DFT results

We ran PBEsol on N substituting for O (next to 3 Cd and 1 Zn) in CdZnO2 (space group P3m1) (under -2.4% of biaxial strain in the (0001) plane (on the ordered crystal's own axes), 5.56% N) (remark: doubtful) and found that its net spin magnetic moment per cell is 1.074 μ_B and its max. atomic spin moment m$_s$ is 0.434 μ_B. We ran r2SCAN on neutral Ni$_{i}$ in Cr23C6-type Ni$_{23}$B$_6$ (29-atom cell) and found that its net spin magnetic moment per cell is 5.002 μ_B and its max. atomic spin moment m$_s$ is 0.714 μ_B. We ran r2SCAN on Se$_{F}$ in H$_4$PF (space group P6$_3$mc) (1 in 6) and found that its net spin magnetic moment per cell is 1 μ_B and its max. atomic spin moment m$_s$ is 0.090 μ_B. When Al$_{Sn}$ (site 1 of 2) in MgCdSn$_2$O$_6$ (space group R3) (25% Al) is calculated with r2SCAN, the net spin magnetic moment per cell is 1 μ_B and the max. atomic spin moment m$_s$ is 0.125 μ_B. We ran r2SCAN on C substituting for N (site 3 of 4) in α-Si3N4 (space group P31c) (1 in 16) and found that its net spin magnetic moment per cell is 1 μ_B and its max. atomic spin moment m$_s$ is 0.407 μ_B. When neutral V$_{Mg}$ in magnesium metasilicate (MgSiO$_3$) (space group R32) (40-atom cell) is calculated with r2SCAN, the net spin magnetic moment per cell is 2 μ_B and the max. atomic spin moment m$_s$ is 0.344 μ_B. When neutral V$_{Zn}$ in ordered Mg$_{0.5}$Zn$_{0.5}$O (space group P4/mmm) (32-atom cell) is calculated with r2SCAN (remark: doubtful: the moment doesn't fit the electron count, so bands are partly filled on this k-mesh), the net spin magnetic moment per cell is 1.353 μ_B and the max. atomic spin moment m$_s$ is 0.103 μ_B. When a neutral S vacancy in PbTiO2S (space group P4mm) (30-atom cell) is calculated with PBE (remark: doubtful), the net spin magnetic moment per cell is 0.222 μ_B and the max. atomic spin moment m$_s$ is 0.385 μ_B.